DFT results

* CaSiO3 (11-1) in P21/m, #11: r²SCAN surface energy per unit area 0.52 J/m^2
* Mg3MoN4 (100) in C2/m, #12: r²SCAN (remark: perhaps lowered by a distortion) surface energy per unit area 0.98 J/m^2